Computed values

crystal; symmetry; system; theory; calculated lowest direct band-gap energy E_dir [eV]; experimental value
RbIF; I4/mmm; on the lattice of CsIF; PBE0; 3.453; -
orthorhombic CsO₂Cl; Cmcm; ε_biax = +3% in the (100) plane, all other strains zero; r2SCAN0; 5.409; -
orthorhombic Y₂Ba₂S₅; Ima2; -; B3LYP; 3.369; -
monoclinic ZnHg₃Cd₂Te₆; Cm; at a pressure of 4 GPa; HSE06; 0.914; -
B8 barium oxide; -; at a pressure of 16 GPa; DD-PBE0; 4.018; BaO (NaCl type, Fm-3m) at ambient pressure: smallest direct gap 3.98 eV (single crystal, 2 K, direct gap at X point)
monoclinic Ag₂InYBa₂S₂Se₄; C2/m; +1.5% uniaxial deformation along [100], cell otherwise fixed; vdW-DF2; 0.499; -
tetragonal TiInAuCu₂Se₄; P4̄2m; -; DSH; 2.318; -
monoclinic Ge₂Bi₂Te₅; Cm; (100) biaxial strain, ε = +1.6%; evGW0@PBEsol; 0.587; -